A random solid solution of YScSi2O7 [C2/m] was studied in r2SCAN, where its formation enthalpy equals -3.5 eV/atom.

A random solid solution of Ir0.75Pd0.25F4 [Fdd2] was studied in r2SCAN, where its formation enthalpy equals -1.5 eV/atom.

A random solid solution of ZnSnP1.5As0.5 [I-42d] was studied in r2SCAN+rVV10, where its formation enthalpy equals -0.3 eV/atom.

CaCrNiAs2 [I-4m2] was studied in r2SCAN, where its formation enthalpy equals -0.7 eV/atom.

CaF2 [Fm-3m] was studied in r2SCAN, where its formation enthalpy equals -4.2 eV/atom. As measured, CaF2 (Fm-3m) has a formation enthalpy of -1219.6 kJ/mol (fluorite, 298.15 K).

A random solid solution of Th0.5Zr0.5Ge2 [Cmcm] was studied in r2SCAN, where its formation enthalpy equals -0.6 eV/atom.

EuPd2P2 [I4/mmm] was studied in r2SCAN, where its formation enthalpy equals -1.0 eV/atom.

A random solid solution of Mg0.508Ca0.492O [Fm-3m] was studied in r2SCAN, where its formation enthalpy equals -3.0 eV/atom.

Within r2SCAN+rVV10, ramanite-(Cs) (CsB5O6(OH)4·2H2O) is found to have a formation enthalpy of -1.9 eV/atom.

Within r2SCAN, a random alloy of PdTe0.25Bi0.75 [P63/mmc] is found to have a formation enthalpy of -0.3 eV/atom.

Sc2BiSe [R-3m] was studied in r2SCAN, where its formation enthalpy equals -1.3 eV/atom.

Bi2NiGaO6 [R3] was studied in r2SCAN, where its formation enthalpy equals -1.3 eV/atom.

Within r2SCAN+rVV10, a random solid solution of As2S1.875O1.125 [P2_1/c] (remark: The cell didn't keep the structure that is given, since its atoms moved up to 1.7 Å from their sites and it was strained by 7%, so its values are those of a distorted form) is found to have a formation enthalpy of -0.5 eV/atom.

Sb2S [P-3m1] was studied in r2SCAN+rVV10, where its formation enthalpy equals -0.1 eV/atom.

A random solid solution of As0.125Sc3.875C3 [I-43d] was studied in r2SCAN, where its formation enthalpy equals -0.6 eV/atom.

Within r2SCAN+rVV10, AgAuO2 [C2/m] is found to have a formation enthalpy of -0.2 eV/atom.

La2Zn2O5 [Pnma] was studied in r2SCAN, where its formation enthalpy equals -2.7 eV/atom.

A random alloy of Al0.746Pt0.254 [Fm-3m] was studied in r2SCAN, where its formation enthalpy equals -0.5 eV/atom.

Sr6Nb2O11 [P1] was studied in r2SCAN, where its formation enthalpy equals -3.1 eV/atom.

A random alloy of ZnO0.933Te0.067 [F-43m] was studied in r2SCAN, where its formation enthalpy equals -1.5 eV/atom.

Within r2SCAN, Ca3GeN3 [R-3] is found to have a formation enthalpy of -1.0 eV/atom.

A random solid solution of Sn0.104Ge0.896Se [Pnma] was studied in r2SCAN+rVV10, where its formation enthalpy equals -0.2 eV/atom.

Within r2SCAN, MnP-type ruthenium monoarsenide is found to have a formation enthalpy of -0.3 eV/atom.

Within r2SCAN, ScHfN2 [P4/mmm] is found to have a formation enthalpy of -2.1 eV/atom.

A random solid solution of Ru0.75Bi1.25Te3 [R-3m] was studied in r2SCAN+rVV10, where its formation enthalpy equals -0.1 eV/atom.

Within r2SCAN+rVV10, C8H6Cl2HgN4 [P2/c] is found to have a formation enthalpy of -0.1 eV/atom.

Within r2SCAN+U, FeB2O4 [P-1] is found to have a formation enthalpy of -2.3 eV/atom.

A random solid solution of Pb0.5Fe0.5Pt3 [Pm-3m] was studied in r2SCAN, where its formation enthalpy equals -0.2 eV/atom.

YSc3O6 [P2_1/m] was studied in r2SCAN, where its formation enthalpy equals -3.8 eV/atom.

Within r2SCAN+rVV10, a random solid solution of Sr0.062Cd0.938S [P6_3mc] is found to have a formation enthalpy of -0.9 eV/atom.

Mn4Ta2O9 [P-3c1] was studied in r2SCAN+U, where its formation enthalpy equals -2.6 eV/atom.

Within r2SCAN, a random solid solution of As0.75Ga1.25O3 [C2/m] (remark: The cell didn't keep the structure that is given, since its atoms moved up to 1.5 Å from their sites, so its values are those of a distorted form) is found to have a formation enthalpy of -1.6 eV/atom.